Computed values

When the reaction Mo(C6H6)* → Mo(cyclo[CCHCHCHCHCH])* + H* on Mo(111) is calculated with r²SCAN+rVV10//rev-vdW-DF2 (remark: the same calculation in rev-vdW-DF2 missed its lab check), the barrier height from the adsorbed reactant to the transition state is 0.86 eV.